Simulation summary

r2SCAN on HSE06 geometries predicts that Au on Zr's site in monoclinic ZrO2 in P21/c (charge 0, spin 1/2, about C1 symmetry, nucleus: Au with 4 O at 1.94 to 2.01 Å, part of the defect, 3.03 Å from the atom with the most spin) (remark: this charge is never the stable one) has a net spin on the atom (in its Voronoi cell) of 0.014 electrons.

r2SCAN on HSE06 geometries gives the Ti_Si–As_Si center in 4H-SiC in P6_3mc, hexagonal (4H polytype, charge 0, spin 1/2, on the hexagonal site of Si and the quasi-cubic site of Si, about Cs symmetry, nucleus: Si with 4 C at 1.84 to 1.91 Å, 3.0 Å from the atom with the most spin) a net spin on the atom (in its Voronoi cell) of 0.010 electrons.

r2SCAN on HSE06 geometries gives the N_O–N_O center in ZrHfO4 in Pc, monoclinic (polar orthorhombic phase, Hf and Zr in alternate (001) planes, charge -1, spin 1/2, on the O site with 2 Hf and 1 Zr at a mean 2.11 Å and the O site with 2 Hf and 2 Zr at a mean 2.19 Å, about C1 symmetry, nucleus: O with 2 Zr at 2.02 to 2.22 Å and 1 Hf at 2.11 Å, 2.86 Å from the atom with the most spin) (remark: this charge is never the stable one) a net spin on the atom (in its Voronoi cell) of 0.022 electrons.

DD-PBE0 on HSE06 geometries predicts that Ca on Hf's site next to W on Hf's site in monoclinic HfO2 in P21/c (charge -2, spin 1, about C1 symmetry, nucleus: Hf with 7 O at 2.04 to 2.24 Å, 3.4 Å from the atom with the most spin) has a net spin on the atom (in its Voronoi cell) of 0.006 electrons.

r2SCAN on HSE06 geometries predicts that the S_Si–Au_Si center in diamond cubic Si in Fd-3m, cubic (charge +1, spin 1, about C3v symmetry, nucleus: Si with 4 Si at 2.35 to 2.36 Å, 7.7 Å from the atom with the most spin, mean of 6 alike) (remark: the ground state is unsure) has a net spin on the atom (in its Voronoi cell) of 0.016 electrons.

r2SCAN on HSE06 geometries gives Si on Al's site next to a vacancy of Al in wurtzite AlN in P63mc (charge -1, spin 1/2, about C1 symmetry, nucleus: Si with 4 N at 1.68 to 1.81 Å, part of the defect, 5.02 Å from the atom with the most spin) a net spin on the atom (in its Voronoi cell) of 0.000 electrons.

DD-PBE0 on HSE06 geometries predicts that a Fe_La center in A-La2O3 (charge +1, spin 3, about Cs symmetry, nucleus: La with 7 O at 2.32 to 2.73 Å, 3.38 Å from the atom with the most spin, mean of 2 alike) has a net spin on the atom (in its Voronoi cell) of 0.000 electrons.

PBEsol on HSE06 geometries predicts that interstitial Ni in alpha-Al2O3 in R-3c (charge +2, spin 1, about S6 symmetry, nucleus: Ni with 6 O at 1.97 Å and 2 Al at 2.24 Å, part of the defect and with the most spin) has a net spin on the atom (in its Voronoi cell) of 1.448 electrons.

PBEsol on HSE06 geometries predicts that the In_Sn–In_Sn center in tetragonal rutile SnO2 (charge 0, spin 1, about Cs symmetry, nucleus: Sn with 6 O at 2.01 to 2.18 Å, 3.96 Å from the atom with the most spin) (remark: not a gapped ground state in this method) has a net spin on the atom (in its Voronoi cell) of -0.006 electrons.

HSE06 predicts that the Ga_As–As_Ga center in zinc-blende GaAs (charge -1, spin 1/2, about C3v symmetry, nucleus: Ga with 4 As at 2.45 to 2.46 Å, 6.11 Å from the atom with the most spin, mean of 6 alike) (remark: this charge is never the stable one) has a net spin on the atom (in its Voronoi cell) of 0.009 electrons, a net s spin on the atom (in its PAW sphere) of 0.004 electrons and a net p spin on the atom (in its PAW sphere) of 0.004 electrons.

r2SCAN on HSE06 geometries gives the V_P–Mg_Ga center in zinc-blende GaP in F-43m, cubic (charge -3, spin 1/2, about Cs symmetry, nucleus: P with 4 Ga at 2.35 to 2.45 Å, 2.45 Å from the atom with the most spin, mean of 2 alike) a net spin on the atom (in its Voronoi cell) of 0.014 electrons.

PBEsol on HSE06 geometries gives Fe on Si's site in zinc-blende SiGe in F-43m (an ordered alloy, charge -2, spin 2, about Td symmetry, nucleus: Si with 4 Ge at 2.39 to 2.41 Å, 7.87 Å from the atom with the most spin, mean of 12 alike) (remark: a mean over unlike nuclei or directions) a net spin on the atom (in its Voronoi cell) of 0.008 electrons.